DFT results

crystal; system; functional; remark; result
the aqueous equilibrium [Fe(H2O)6]³⁺ + C2H4NO2⁻ ⇌ [Fe(C2H5NO2)(OH)(H2O)4]²⁺ + H2O; ligand, in any protonation state: glycinate; LC-ωPBE-D3(BJ)/SMD//B3LYP-D4 with no outer waters; "the same calculation in ωB97M-V/SMD missed its lab check; the method's mean absolute error on like measurements is 8.8 log units"; log stability constant (log₁₀ K) at 25 °C 25.6
the aqueous equilibrium [Cu(H2O)4]⁺ + C3H10N2 ⇌ [Cu(C3H10N2)(H2O)]⁺ + 3 H2O; ligand, in any protonation state: 1,3-diaminopropane; r2SCAN-D4/SMD//B3LYP-D4 with no outer waters; "the same calculation in ωB97M-V/SMD missed its lab check; the method's mean absolute error on like measurements is 8.8 log units"; log stability constant (log₁₀ K) at 25 °C 13.3
the aqueous equilibrium [Mn(H2O)6]³⁺ + HO2⁻ ⇌ [Mn(HO2)(H2O)5]²⁺ + H2O; ligand, in any protonation state: peroxide; ωB97M-V/SMD//B3LYP-D4 with no outer waters; "this method missed its lab check; the method's mean absolute error on like measurements is 8.1 log units; spin-contaminated"; "log stability constant (log₁₀ K) at 25 °C 32.9; standard reaction free energy ΔG° at 25 °C -187.7 kJ/mol"
reaction [Co(H3SiO4)(H2O)5]⁺ + H3SiO4⁻ ⇌ [Co(H3SiO4)2(H2O)4] + H2O in water; ligand, in any protonation state: silicate; ωB97M-V/C-PCM//B3LYP-D4 with no outer waters; the same calculation in ωB97M-V/SMD missed its lab check; log stability constant (log₁₀ K) at 25 °C 12.1